Calculations on S bound to the Ta vacancy in tantalum heminitride in P3̄1m (S in V_Ta (5 Ta, 1 N nearby), displaced host N, solution energy with vacancy formation, μ_S from S₂(g), μ_Ta = elemental Ta) with PBEsol on rescaled r²SCAN geometries (remark: not checked against measurements) yield a solution energy (without zero-point energy) of 1.58 eV and a solution energy (with zero-point energy from r2SCAN) of 1.62 eV.
With PBEsol, we obtain for W diffusion along the (101̄1)[12̄10] symmetric tilt grain boundary in hcp Ru (remark: the same calculation in r2SCAN missed its lab check) an activation energy including any defect formation (along [1-210]) of 4.24 eV, an activation energy including any defect formation (along [10-1-2]) of 4.90 eV, an activation energy in the easiest direction minus the bulk's of -1.31 eV and an activation energy in the easiest direction minus the bulk's, plus the segregation energy of -1.55 eV.